| compound | space group | theory | result |
|---|---|---|---|
| La3AlSi2 | Pnma | r²SCAN | elastic stiffness constant C44 39.5 GPa; elastic stiffness constant C55 31.5 GPa; elastic stiffness constant C66 43.1 GPa |
| Zr3N4 | R-3m | r²SCAN | elastic stiffness constant C11 393 GPa; elastic stiffness constant C12 198 GPa; elastic stiffness constant C13 129 GPa; elastic stiffness constant C33 280 GPa; elastic stiffness constant C44 107 GPa; elastic stiffness constant C14 75.5 GPa |
| YPt9Ga2 | P4/mmm | r²SCAN | elastic stiffness constant C11 282 GPa; elastic stiffness constant C12 183 GPa; elastic stiffness constant C13 183 GPa; elastic stiffness constant C33 294 GPa; elastic stiffness constant C44 88.0 GPa; elastic stiffness constant C66 79.7 GPa |
| Sn2CoMg2 | P2_1/m, no. 11 | r²SCAN | elastic stiffness constant C44 42.2 GPa; elastic stiffness constant C55 13.4 GPa; elastic stiffness constant C66 20.5 GPa; elastic stiffness constant C15 6.3 GPa; elastic stiffness constant C25 3.4 GPa; elastic stiffness constant C35 -2.1 GPa |
| InSiS3 | C2/m, no. 12 | r2SCAN+rVV10 | elastic stiffness constant C11 76.0 GPa; elastic stiffness constant C12 16.3 GPa; elastic stiffness constant C13 22.1 GPa; elastic stiffness constant C22 134 GPa; elastic stiffness constant C23 14.7 GPa; elastic stiffness constant C33 32.3 GPa |
| CrP2O6 | C2/c, no. 15 | r2SCAN+U | elastic stiffness constant C44 72.9 GPa; elastic stiffness constant C55 20.2 GPa; elastic stiffness constant C66 22.3 GPa; elastic stiffness constant C15 -1.1 GPa; elastic stiffness constant C25 -10.3 GPa; elastic stiffness constant C35 -16.7 GPa |
| YBa3Sb3 | C2/c, no. 15 | r2SCAN+rVV10 | elastic stiffness constant C46 -2.3 GPa |
| PtLa5Sb2 | Pbam, no. 55 | r2SCAN+rVV10 | elastic stiffness constant C44 40.2 GPa; elastic stiffness constant C55 35.6 GPa; elastic stiffness constant C66 20.9 GPa |
| pyrostilpnite Ag3SbS3 | - | r²SCAN | elastic stiffness constant C44 11.9 GPa; elastic stiffness constant C55 14.2 GPa; elastic stiffness constant C66 10.0 GPa; elastic stiffness constant C15 0.3 GPa; elastic stiffness constant C25 0.9 GPa; elastic stiffness constant C35 -1.0 GPa |
| Ca2Sr3Si2N6 | C2/c, no. 15 | r²SCAN | elastic stiffness constant C46 -8.7 GPa |
| In2Ag2TeS3 | C2, no. 5 | r2SCAN+rVV10 | elastic stiffness constant C11 74.2 GPa; elastic stiffness constant C12 48.4 GPa; elastic stiffness constant C13 44.3 GPa; elastic stiffness constant C22 61.9 GPa; elastic stiffness constant C23 50.3 GPa; elastic stiffness constant C33 75.3 GPa |
| Zn7Rh3 | C2/m, no. 12 | r²SCAN | elastic stiffness constant C11 226 GPa; elastic stiffness constant C12 132 GPa; elastic stiffness constant C13 86.1 GPa; elastic stiffness constant C22 207 GPa; elastic stiffness constant C23 124 GPa; elastic stiffness constant C33 266 GPa |
| TeO2 | P-1 | r²SCAN | elastic stiffness constant C44 27.4 GPa; elastic stiffness constant C55 25.9 GPa; elastic stiffness constant C66 21.9 GPa; elastic stiffness constant C14 4.0 GPa; elastic stiffness constant C15 8.1 GPa; elastic stiffness constant C16 -4.0 GPa |
| Ni7Ga3 | C2/m | r²SCAN | elastic stiffness constant C11 322 GPa; elastic stiffness constant C12 161 GPa; elastic stiffness constant C13 111 GPa; elastic stiffness constant C22 271 GPa; elastic stiffness constant C23 162 GPa; elastic stiffness constant C33 307 GPa |
| AuPt2PdBa6 | R3, no. 146 | r²SCAN | elastic stiffness constant C11 36.9 GPa; elastic stiffness constant C12 19.2 GPa; elastic stiffness constant C13 19.3 GPa; elastic stiffness constant C33 39.5 GPa; elastic stiffness constant C44 12.7 GPa; elastic stiffness constant C14 -1.0 GPa |
| MgHfN2 | Pnma | r²SCAN | elastic stiffness constant C44 143 GPa; elastic stiffness constant C55 39.5 GPa; elastic stiffness constant C66 135 GPa |